{"compound": "MgSe0.125S0.875/Al0.25In0.75P (substrate: Ge(110))", "method": "HSE06 + spin-orbit coupling", "ΔEv (first layer relative to the second layer) [eV]": -1.917, "computed band gap Eg of the first layer [eV]": 4.235, "computed band gap Eg of the second layer [eV]": 1.922}
{"compound": "β-In0.5Al1.5O3/β-Ga2O3 (substrate: β-In0.5Al1.5O3(001))", "method": "a dielectric-dependent hybrid + spin-orbit coupling", "remark": "this method failed a lab check: barrier for holes", "ΔEv (first layer relative to the second layer) [eV]": -0.256}
{"compound": "BaSnO3/SrHfO3 (substrate: BaSnO3(001))", "method": "a dielectric-dependent hybrid + spin-orbit coupling", "ΔEv (first layer relative to the second layer) [eV]": -0.031, "computed band gap Eg of the first layer [eV]": 3.031, "computed band gap Eg of the second layer [eV]": 6.383}
{"compound": "YScO3/KTaO3 (substrate: KTaO3(001))", "method": "a dielectric-dependent hybrid + spin-orbit coupling", "ΔEv (first layer relative to the second layer) [eV]": 0.044, "computed band gap Eg of the first layer [eV]": 6.529, "computed band gap Eg of the second layer [eV]": 3.775}
{"compound": "AgTaO3/KNbO3 on KNbO3(001)", "method": "a dielectric-dependent hybrid + spin-orbit coupling", "ΔEv (first layer relative to the second layer) [eV]": 0.483, "computed band gap Eg of the first layer [eV]": 3.225, "computed band gap Eg of the second layer [eV]": 2.889}
{"compound": "MgTe/InSb (substrate: InSb(110))", "method": "HSE06 + spin-orbit coupling", "ΔEv (first layer relative to the second layer) [eV]": -1.501, "computed band gap Eg of the first layer [eV]": 2.893, "computed band gap Eg of the second layer [eV]": 0.077}
{"compound": "NaTaO3/KTaO3 on SrTiO3(001)", "method": "a dielectric-dependent hybrid + spin-orbit coupling", "ΔEv (first layer relative to the second layer) [eV]": -0.120, "computed band gap Eg of the first layer [eV]": 4.452, "computed band gap Eg of the second layer [eV]": 3.854}
{"compound": "Ga0.6875Al0.3125N/Ga0.25Al0.75N (substrate: AlN(0001))", "method": "HSE06 + spin-orbit coupling", "remark": "this method failed a lab check: barrier for holes", "ΔEv (first layer relative to the second layer) [eV]": 0.488}
{"compound": "Hg0.4375Zn0.1875Cd0.375S/Ge (substrate: Ge(110))", "method": "HSE06 + spin-orbit coupling", "ΔEv (first layer relative to the second layer) [eV]": -1.427, "computed band gap Eg of the first layer [eV]": 1.393, "computed band gap Eg of the second layer [eV]": 0.716}
{"compound": "Ga0.4375Al0.5625As/Ge (substrate: GaAs(110))", "method": "HSE06 + spin-orbit coupling", "ΔEv (first layer relative to the second layer) [eV]": -0.950, "computed band gap Eg of the first layer [eV]": 1.943, "computed band gap Eg of the second layer [eV]": 0.711}
{"compound": "AgNbO3/SrTi0.5Sn0.5O3 (substrate: AgNbO3(001))", "method": "a dielectric-dependent hybrid + spin-orbit coupling", "ΔEv (first layer relative to the second layer) [eV]": 1.103, "computed band gap Eg of the first layer [eV]": 2.263, "computed band gap Eg of the second layer [eV]": 5.260}
{"compound": "β-Al0.5In0.25Ga1.25O3/β-Ga1.75Al0.25O3 (substrate: β-Ga2O3(001))", "method": "a dielectric-dependent hybrid + spin-orbit coupling", "remark": "this method failed a lab check: barrier for holes", "ΔEv (first layer relative to the second layer) [eV]": 0.076}
{"compound": "Sr0.5Pb0.5Sn0.5Ti0.5O3/KTaO3 on KTaO3(001)", "method": "a dielectric-dependent hybrid + spin-orbit coupling", "ΔEv (first layer relative to the second layer) [eV]": 0.846, "computed band gap Eg of the first layer [eV]": 3.815, "computed band gap Eg of the second layer [eV]": 3.775}
{"compound": "Cd0.125Zn0.875Se/Ge (substrate: GaAs(110))", "method": "HSE06 + spin-orbit coupling", "ΔEv (first layer relative to the second layer) [eV]": -1.463, "computed band gap Eg of the first layer [eV]": 2.143, "computed band gap Eg of the second layer [eV]": 0.711}
{"compound": "Mg0.3125Zn0.6875O/Mg0.125Zn0.875O on GaN(0001)", "method": "HSE06 + spin-orbit coupling", "remark": "this method failed a lab check: barrier for holes", "ΔEv (first layer relative to the second layer) [eV]": -0.145}
{"compound": "PbZrO3/BaZr0.5Ge0.5O3 on BaZr0.5Ge0.5O3(001)", "method": "a dielectric-dependent hybrid + spin-orbit coupling", "ΔEv (first layer relative to the second layer) [eV]": 1.066, "computed band gap Eg of the first layer [eV]": 3.438, "computed band gap Eg of the second layer [eV]": 5.997}
{"compound": "β-Ga1.5Al0.5O3/β-In0.25Al0.75GaO3 (substrate: β-Al0.75Ga1.25O3(010))", "method": "a dielectric-dependent hybrid + spin-orbit coupling", "remark": "this method failed a lab check: barrier for holes", "ΔEv (first layer relative to the second layer) [eV]": 0.004}
{"compound": "Sr0.5Ca0.5SnO3/La0.5Y0.5Ga0.5Sc0.5O3 on La0.5Y0.5Ga0.5Sc0.5O3(001)", "method": "a dielectric-dependent hybrid + spin-orbit coupling", "ΔEv (first layer relative to the second layer) [eV]": -0.697, "computed band gap Eg of the first layer [eV]": 4.944, "computed band gap Eg of the second layer [eV]": 6.713}
{"compound": "Cd0.5625Mg0.4375Se0.6875Te0.3125/AlSb (substrate: AlSb(110))", "method": "HSE06 + spin-orbit coupling", "ΔEv (first layer relative to the second layer) [eV]": -1.216, "computed band gap Eg of the first layer [eV]": 1.863, "computed band gap Eg of the second layer [eV]": 1.543}
{"compound": "Sr0.5Pb0.5Sn0.5Ti0.5O3/BiScO3 (substrate: PbTiO3(001))", "method": "a dielectric-dependent hybrid + spin-orbit coupling", "ΔEv (first layer relative to the second layer) [eV]": -0.211, "computed band gap Eg of the first layer [eV]": 3.807, "computed band gap Eg of the second layer [eV]": 3.612}
{"compound": "BaTi0.75Hf0.25O3/BiScO3 (substrate: GdScO3(001))", "method": "a dielectric-dependent hybrid + spin-orbit coupling", "ΔEv (first layer relative to the second layer) [eV]": -0.946, "computed band gap Eg of the first layer [eV]": 3.479, "computed band gap Eg of the second layer [eV]": 3.573}
{"compound": "β-Ga1.25Al0.75O3/β-Al0.25In0.25Ga1.5O3 (substrate: β-Ga1.25Al0.75O3(010))", "method": "a dielectric-dependent hybrid + spin-orbit coupling", "remark": "this method failed a lab check: barrier for holes", "ΔEv (first layer relative to the second layer) [eV]": -0.040}
{"compound": "Ga0.5Al0.5N/Ga0.9375Al0.0625N (substrate: GaN(10−10))", "method": "HSE06 + spin-orbit coupling", "remark": "this method failed a lab check: barrier for holes", "ΔEv (first layer relative to the second layer) [eV]": -0.216}
{"compound": "ZnO/Zn0.875Mg0.125O (substrate: Mg0.1875Zn0.8125O(0001))", "method": "HSE06 + spin-orbit coupling", "remark": "this method failed a lab check: barrier for holes", "ΔEv (first layer relative to the second layer) [eV]": 0.103}